DFT results

cubic diamond (C), substitutional Rh dopant, charge 0, spin 1/2, about C3v symmetry, nucleus: C with 3 C at 1.49 Å and 1 Rh at 1.83 Å, with the most spin by HSE06 -> isotropic ¹³C hyperfine coupling constant 51.0 MHz, axial component b of the carbon-13 hyperfine tensor (A∥ = a + 2b) 42.5 MHz, N↑ − N↓ in the atom's Voronoi cell 0.333 electrons, local s-channel spin population (PAW-sphere projection) 0.014 electrons, PAW-sphere p spin population of the atom 0.221 electrons
3C-SiC (F-43m), B on C's site next to B on Si's site, 3C polytype, charge +1, spin 1/2, about Cs symmetry, nucleus: C with 4 Si at 1.88 to 1.91 Å, 2.96 Å from the atom with the most spin, mean of 2 alike by PBEsol on HSE06 geometries (remark: probably depends on the cell's size) -> isotropic ¹³C hyperfine coupling constant 4.13 MHz, axial component b of the carbon-13 hyperfine tensor (A∥ = a + 2b) 3.31 MHz, N↑ − N↓ in the atom's Voronoi cell 0.030 electrons